- Sc2AuIn in P4/mmm, pressurized to 1 GPa: DFT-LDA (remark: doubtful) Fermi-surface average of vF 3.201 10⁵ m/s
- Ti in P6/mmm, +1.2% uniaxial strain along [1-100]: SG4 Fermi-surface average of vF 2.214 10⁵ m/s, strain energy 0.957 meV per atom, axial stress under uniaxial loading (tensile positive) 1.973 GPa
- AgZr in P-3m1: r²SCAN (remark: doubtful) Fermi-surface average of vF 3.109 10⁵ m/s
- Nb2MnRu in Fm-3m: revTPSS Fermi-surface average of vF 3.307 10⁵ m/s
- Zn2SbTe in P-6m2: GGA-PBEsol (remark: doubtful) Fermi-surface average of vF 8.857 10⁵ m/s
- FeSi in Pm-3m, +3% biaxial strain in the (001) plane: DFT-LDA (remark: doubtful) Fermi-surface average of vF 1.732 10⁵ m/s
- PdPtSb2 in P-3m1: r²SCAN (remark: doubtful) Fermi-surface average of vF 7.488 10⁵ m/s
- Sr2NiCu in R3m: SCAN+rVV10 (remark: doubtful) Fermi-surface average of vF 4.002 10⁵ m/s
- NiPt in Pm-3m: HISS (remark: doubtful) Fermi-surface average of vF 4.932 10⁵ m/s
- Sc2LaCu in P4mm: GGA-PBEsol Fermi-surface average of vF 2.137 10⁵ m/s, spin polarisation in the vicinity of the Fermi level -5.22 %, polycrystalline shear modulus in the Voigt-Reuss-Hill approximation 22.28 GPa, isotropic Young's modulus in the Voigt–Reuss–Hill (VRH) scheme 58.93 GPa, elastic stiffness c11 87.87 GPa, elastic stiffness c12 32.52 GPa
- MgGa3 in Pm-3m: PBEsol+SOC (remark: doubtful) Fermi-surface average of vF 12.21 10⁵ m/s
- SrZrAu2 in P4/mmm, in the unit cell of SrZrPd2: MS0 (remark: doubtful) Fermi-surface average of vF 3.805 10⁵ m/s
- Sr2OsGa in R3m: WC+SOC (remark: doubtful) Fermi-surface average of vF 3.318 10⁵ m/s
- MnAu2 in I4/mmm: BLYP (remark: doubtful) Fermi-surface average of vF 7.252 10⁵ m/s
- NiAl3 in Pmmm: HSEsol (remark: doubtful) Fermi-surface average of vF 9.795 10⁵ m/s
- ZnGe in Cmc21: r²SCAN Fermi-surface average of vF 8.703 10⁵ m/s, Drude plasma energy ħω_p averaged over directions 6.273 eV, orientationally averaged ρλ figure of merit 12.83 10⁻¹⁶ Ω m²